Simulation summary

Formula; Space group; Functional; Result
HP-LaPdSn; -; r²SCAN+rVV10; "calculated density 8.51 g cm⁻³; energy relative to competing phases -54 meV per atom; cohesive energy per atom 5.05 eV atom⁻¹; total density of states (TDOS) at E_F 0.24 per eV per atom"
ScZnIn; P63mc; DFT-r2SCAN; "electrical resistivity of a square nanowire 8 nm wide at 300 K (r2SCAN, with any SOC correction) 43.3 micro-ohm cm; r2SCAN Drude scattering time τ of electrons at 300 K, including any SOC correction 49.1 fs; Ziman resistivity ρ_e-ph at T = 77 K (r²SCAN plus SOC correction, if any) 2.70 micro-ohm cm; plasma energy ħω_p calculated with r2SCAN, including any SOC shift 2.39 eV; temperature coefficient of the phonon-limited resistivity at 300 K (r2SCAN, with any spin-orbit correction) 0.362 % per K; ratio of worst-direction to best-direction resistivity in r2SCAN, after any SOC correction 3.20"
ordered Sb2Te1.5Se1.5(40-1) surface; Cm; r²SCAN+rVV10; specific surface energy 0.31 J/m2
Fe5CoGa2; Pbam; DFT-r2SCAN; "largest local moment 2.72 μB; magnetisation μ_0M 1.72 T; absolute DOS spin polarization at E_F 1 %; magnetic energy difference ΔE = E_other − E_FM (lowest-energy other order) 135 meV per magnetic atom"